Computed values

Within PBEsol, Sc8P2As2Bi3Sb [C2/m] is found to have a mixing enthalpy with respect to Imma Sc4PAsBi2 and Imma Sc4PAsSb2 of -6.494 meV atom⁻¹.